1. dissociative electron ionisation of an isolated C$_2$F$_5$Br molecule giving neutral C$_2$F$_5$, Br⁺ and 2 outgoing electrons, parent molecule: bromopentafluoroethane: ωB97M-V//ωB97X-D3(BJ) thermochemical threshold at 0 K 14.60 eV
2. freestanding (0001)-oriented film of wurtzite GaN (P63mc, 4 cation layers thick), 2×2 cell, adsorbates: OH⁻ (positive face) and H⁺ (negative face), coverage 3 per 35 Å² on each face: PBEsol on r2SCAN+rVV10 geometries (remark: not checked against measurements; sensitive to the arrangement of H) vacuum level on the side the polarization points toward minus that on the opposite side 0.69 eV
3. gaseous SbH2(NCO), name: dihydrido(isocyanato)antimony: binary-encounter-Bethe (BEB) theory on Hartree-Fock orbitals with an ωB97M-V threshold (remark: not checked against measurements) total electron-impact ionization cross section at the peak 8.85 Å², electron energy at the ionization cross section maximum 74 eV
4. 4H-SiC:P (P63mc, [P] = 1.3×10²¹ cm⁻³, 2.78% of Si sites), neutral dopant in a periodic supercell, quasi-cubic site with 4 C neighbors, undoped r2SCAN lattice parameters, 3m site symmetry, without SOC: HSE06 on r2SCAN geometries (remark: not checked against measurements; another form is close in energy, and other methods may prefer it) electron Fermi energy (E$_F$ − E$_c$) from the unperturbed host band structure at the same carrier concentration 0.377 eV, D(E$_F$) for rigid bands of the pure host at matched electron density 7.6e+21 per eV per cm³
5. body-centered cubic W, Pt substitutional ($\mathrm{Pt_{W}}$): r²SCAN (remark: the same calculation in PBEsol missed its lab check) Ω$_{rel}$ -0.2 Å³, dE_f/dε for biaxial strain in the (110) plane, tension positive 5 meV/%, slope of defect formation energy vs. axial tensile strain, uniaxial stress in the [100] direction 2 meV/%
6. Ru (0001), bare, reaction Hf(MeCp)2Me(OMe) → C14H19HfO* + H* (by C-H scission; Hf(MeCp)2Me(OMe) = methoxo(methyl)bis(methylcyclopentadienyl)hafnium) at a full inhibitor layer of 3-hexyne (bound by hexyne → C6H9* + ½ H2; 3.2 per nm²), less one molecule per cell,, 1.57 nm² of surface per supercell: r2SCAN+rVV10 (remark: not checked against measurements) apparent barrier (transition state vs. separated reactants) 0.23 eV, E$_{TS}$ − E$_{IS}$, with the adsorbed state as initial state (IS) 0.92 eV, transition-state energy difference between the inhibited and uninhibited surfaces (inhibited − uninhibited, each at its best site) 2.55 eV, reaction energy with the products still adsorbed, referenced to the separated reactants -0.44 eV
7. the gas-phase dissociative ionization e⁻ + GeH(GeH3) → Ge(GeH3) + H⁺ + 2 e⁻: B2GP-PLYP-D3(BJ)//ωB97X-D3(BJ) (remark: not checked against measurements) thermochemical threshold at 0 K 16.38 eV
8. NiAl intermetallic (space group Pm$\bar{3}$m, No. 221), substitutional Nb on the Ni site ($\mathrm{Nb_{Ni}}$): GGA-PBEsol (remark: not checked against measurements) formation energy above that of the most favorable Nb site, at the Ni-rich extreme where the formation energy of a native defect falls to zero 2.13 eV, formation energy above that of the most favorable Nb site, at the Al-rich extreme where the formation energy of a native defect falls to zero 0.14 eV, formation energy relative to the most stable Nb site, at the midpoint of the chemical potential range 1.14 eV
9. α-cristobalite SiO$_2$(101) with 4.9 Q³ silanols/nm², N atom (in C4H12NOSi; bonded to 2 C and Si; accepting an H bond from O) of the adsorbed product of the step O-SiMe2(NMe2)* + N2O → O-SiMe(NMe2)(OMe)* + N2 (earlier: SiMe2(NMe2)2 binds at O-H and loses NMe2 as HNMe2), adsorbed at an areal density of 0.61/nm²: HSE06 ΔSCF on r2SCAN+rVV10 geometries (remark: its lab check passed, but had no case like this; the product may have lower forms) binding energy E$_b$ of the nitrogen 1s level with respect to the vacuum level of the surface without adsorbates (calibrated to one measured line) 404.71 eV
10. bare amorphous Al2O3, reaction AlCl3* + CO(g) → AlCl3(CO)* at a top Al atom (originally bonded to 3 O), 1.11 nm² cell: ωB97M-V//r2SCAN+rVV10 (remark: not checked against measurements; a state may be metastable; one patch of a glass that a learned potential made) reaction energy of the ligand's uptake -0.04 eV
11. the gas-phase dissociative ionization e⁻ + MoCl2(CO)3 → MoCl(CO)3⁺ + Cl + 2 e⁻: B2GP-PLYP-D3(BJ)//ωB97X-D3(BJ) (remark: not checked against measurements; a ground state's spin is unsure) thermochemical threshold at 0 K 11.56 eV
12. rearranged form of fluorinated β-Ga2O3(010), with terminal F and bridging F, after replacing 2.9 O per nm² by 2 F each, periodic surface cell, 1.37 nm² in area: r2SCAN+rVV10 (remark: a rebuilt layer, which a real surface needn't reach; from a provisional projection) mean F-Ga ICOHP for added F bonded to 2 Ga -4.53 eV, ⟨ICOBI⟩(F–Ga), added F, CN_Ga = 2 0.39
13. Al2Y (space group Fd-3m), interstitial Al: r²SCAN (remark: not checked against measurements) E$_f$,eff (300 °C, stoichiometric composition) 3.86 eV
14. gas-phase reaction AlH(CH3)Br → Al(CH3) + HBr: RPBE//PBE0-D3(BJ) (remark: the same calculation in ωB97M-V missed its lab check) ΔH_298K of reaction 247.5 kJ mol⁻¹
15. amorphous InGaZnO4 of low density (5.24 g/cm³), O atom (bonded to 2 In and 2 Zn at 2.09 to 2.18 Å), defect-free, quenched sample 4: r2SCAN with semicore states (remark: such values missed their lab check; a learned potential made the glass) C_Q(¹⁷O) 3.50 MHz
16. WSi2 (space group I4/mmm), randomly placed Ge atoms on Si sites, 3.2 per 100 lattice sites, or 5% of the Si sites: GGA-PBEsol density of states at the Fermi level 0.095 states/(eV atom)
17. amorphous oxide with a metal composition of In:Ga:Zn = 1:3:2, Zn atom (bonded to 4 O at 1.90 to 2.07 Å), melt-quench model no. 2, without defects: r2SCAN with semicore states (remark: such values missed their lab check; a learned potential made the glass) ⁶⁷Zn C_Q -22.7 MHz
18. 4H-SiC (space group P6$_3$mc, No. 186), pair made of substitutional B on the Si site and a C vacancy defect ($\mathrm{B_{Si}}$–$\mathrm{Vac_{C}}$), most favourable atomic arrangement for each defect charge: DD-r2SCAN (remark: its two charges lie on unlike sites or axes; not checked against measurements) (+/0) defect level above the top of the valence band 2.28 eV, d(E$_T$ − E$_V$)/dp, +1/0 level 1 meV/GPa, pressure coefficient of the depth of the (+1/0) charge transition level below the conduction band edge 2 meV/GPa
19. breakdown of CHCHCHCHCHCH already adsorbed on molybdenum (110) into CHCHCHCH* and C$_2$H$_2$*: rev-vdW-DF2 (remark: this method missed its lab check) barrier height from the adsorbed reactant to the transition state 0.48 eV
20. metal-insulator-metal stack (monoclinic HfO$_2$(001), TaN(001) electrodes), model's only Ta atom bonded to five N and one Ta in the electrode in a stack: PBEsol on r2SCAN geometries (remark: atoms' shifts narrowly missed their lab check; one small model of the interface; the stack has a lower, rebuilt form) Ta 4f initial-state BE shift from the mean line within the electrode -0.29 eV
21. peroxide state of self-trapped holes (charge +2) in amorphous In-Zn oxide with cation ratio In:Zn = 1:5, on atoms within a few Å of an O site at the top of the valence band, originally bonded to Zn at 1.90 Å, Zn at 1.98 Å, Zn at 1.98 Å, Zn at 2.18 Å, Zn at 2.29 Å, Fermi level at the conduction band minimum, against the perfect film: HSE (remark: a learned potential made the glass; not checked against measurements, and a related check on crystals missed; one site in one model) energy required to form the defect in charge state +2 2.72 eV
22. amorphous oxide with a metal composition of In:Ga:Zn = 2:1:1, Ga atom (bonded to 4 O; 3.09 Å from the defect) at an O vacancy (charge +2; the missing O was bonded to 3 In and 1 Zn; nearest metals Zn at 2.1 Å, In at 2.2 Å, In at 2.8 Å, In at 2.9 Å and Ga at 3.1 Å): LAK on r2SCAN geometries (remark: such values missed their lab check; a learned potential made the glass; includes a lasting rearrangement of the glass) ⁷¹Ga NMR quadrupolar coupling parameter C_Q 14.1 MHz
23. bare Si(100) p(2×2) surface with tilted dimers, surface Si atom (bonded to 3 Si, and to O of the adsorbate; 0.2 Å below the adsorbate-free surface's top heavy atom) beside reacted Si(OEt)4 (split into C6H15O3Si (on Si) and C2H5O (on Si)), adsorbed at an areal density of 0.85/nm²: HSE06 ΔSCF on r2SCAN+rVV10 geometries (remark: its lab check passed, but had no case like this; other products may be lower) binding energy E$_b$ of the silicon 2p3/2 level with respect to the vacuum level of the surface without adsorbates (calibrated to one measured line) 105.02 eV, Si 2p3/2 BE shift from the substrate signal 0.73 eV
24. zincblende Si$_{0.5}$Ge$_{0.5}$ (space group F$\bar{4}$3m, No. 216), substitutional Y on the Si site ($\mathrm{Y_{Si}}$), ordered alloy, total magnetic moment 1 μB for q = 0 and 0 μB for q = -1: r²SCAN (remark: such energies were too low in their lab check) vertical emission energy for recombination of a conduction band electron with the defect in charge state 0 0.38 eV, Franck-Condon photoionization energy for electron release from charge -1 0.72 eV, vertical PL energy, valence band hole captured by the defect at q = -1 0.06 eV, vertical photoionization energy for hole emission from charge state 0 0.39 eV